r2SCAN+rVV10 run on SrRaSiS4 (P21/m, No. 11) finished: hole mass (along b) = 0.51 m_e, hole mass (at 11° from the normal to the ab plane) = 4.9 m_e, hole mass (at 11° from a) = 18 m_e
r2SCAN+rVV10 run on Ga2ScTlBr6 (R3, No. 146) finished: hole mass (in the ab plane) = 0.84 m_e, hole mass (along c) = 1.6 m_e
r2SCAN run on UOF4 (R3m) finished: hole mass (in the ab plane) = 37 m_e, hole mass (along c) = 26 m_e
r2SCAN run on Ta2InBiO8 (P-1, No. 2) finished: hole mass (at 15° from [1−1−1]) = 4.1 m_e, hole mass (at 19° from [110]) = 5.1 m_e, hole mass (at 24° from [1−11]) = 20 m_e
r2SCAN run on Pu2CaBa3O9 (P-3m1, No. 164) finished: hole mass (in the ab plane) = 14 m_e, hole mass (along c) = 9.2 m_e
r2SCAN+U run on ThCr2CsO8 (P-1, No. 2) finished: hole mass (at 13° from the normal to the bc plane) = 18 m_e, hole mass (at 8° from c) = 39 m_e
r2SCAN+U run on NiAsO4 (I41md) finished: hole mass (in the ab plane) = 3.3 m_e, hole mass (along c) = 3.1 m_e
r2SCAN+U run on CrDyO4 (I4122, No. 98) finished: hole mass (in the ab plane) = 9.8 m_e, hole mass (along c) = 3.0 m_e
r2SCAN run on Na2Mg3Cl8 (R-3m) finished: hole mass (in the ab plane) = 3.6 m_e, hole mass (along c) = 13 m_e
r2SCAN+rVV10 run on PuScBr5 (P21/m, No. 11) finished: hole mass (along b) = 2.6 m_e, hole mass (at 9° from a) = 7.5 m_e, hole mass (at 9° from the normal to the ab plane) = 13 m_e
r2SCAN+rVV10 run on MgYCsI6 (P312, No. 149) finished: hole mass (in the ab plane) = 1.6 m_e
r2SCAN run on AgZn3GaS5 (P1) finished: hole mass (at 13° from b) = 0.92 m_e, hole mass (at 13° from the normal to the bc plane) = 2.0 m_e, hole mass (at 2° from the normal to the ab plane) = 5.3 m_e
r2SCAN+rVV10 run on C4H10N8O6Sr (P-1, No. 2) finished: hole mass (at 20° from the normal to the ac plane) = 6.8 m_e, hole mass (at 5° from a) = 24 m_e
r2SCAN run on AlSc3C3 (Pnma, No. 62) finished: hole mass (along b) = 0.22 m_e, hole mass (along a) = 2.8 m_e, hole mass (along c) = 5.2 m_e
r2SCAN run on PbPdSiP4O14 (P21/m, No. 11) finished: hole mass (at 3° from a) = 1.6 m_e, hole mass (at 3° from the normal to the ab plane) = 25 m_e
r2SCAN+U+rVV10 run on NpMnNa2Cl8 (P2/m, No. 10) finished: hole mass (along b) = 1.2 m_e, hole mass (along [101]) = 1.4 m_e
r2SCAN+rVV10 run on K3AsS4 (Pnma, No. 62) finished: hole mass (along b) = 1.7 m_e, hole mass (along c) = 3.2 m_e, hole mass (along a) = 3.7 m_e
r2SCAN run on ErCoC6N6 (P63/mmc, No. 194) finished: hole mass (in the ab plane) = 9.2 m_e, hole mass (along c) = 2.2 m_e
r2SCAN+rVV10 run on C3H4ON2S (P-1, No. 2) finished: hole mass (at 26° from the normal to the bc plane) = 1.7 m_e, hole mass (at 5° from [1−10]) = 4.2 m_e, hole mass (at 7° from the normal to the ab plane) = 15 m_e
r2SCAN+rVV10 run on ScBr4 (C2/m) finished: hole mass (at 4° from [10−1]) = 2.2 m_e, hole mass (at 24° from [101]) = 11 m_e, hole mass (along b) = 48 m_e
r2SCAN+U+rVV10 run on CoZn2Cl6 (C2/c, No. 15) finished: hole mass (at 7° from the normal to the bc plane) = 7.0 m_e, hole mass (along b) = 11 m_e, hole mass (at 7° from c) = 37 m_e
r2SCAN run on V2U2O11 (P21/c, No. 14) finished: hole mass (along b) = 4.6 m_e, hole mass (at 5° from c) = 9.1 m_e, hole mass (at 5° from the normal to the bc plane) = 27 m_e
r2SCAN+rVV10 run on CaSr2P2 (Cmc21, No. 36) finished: hole mass (along a) = 0.30 m_e, hole mass (along c) = 1.7 m_e, hole mass (along b) = 2.6 m_e
r2SCAN run on K3Cm(AsO4)2 (P21/m, No. 11) finished: hole mass (along b) = 3.4 m_e